Simulation summary

Crystal, Symmetry, Method, Elastic tensor component C44 [GPa], Poisson's ratio (Voigt–Reuss–Hill average), "Theoretical Vickers hardness (H_v, empirical model) [GPa]", Polycrystalline longitudinal elastic wave velocity v_l [km s⁻¹], "Speed of sound (shear waves, polycrystal) [km s⁻¹]", Θ_D (elastic) [K]
rhombohedral Ga4AlInN6, "R3, rhombohedral", PET-OMat-S+D3(BJ) (machine-learned potential), 86.83, 0.253, 15.07, 7.189, 4.132, 597.7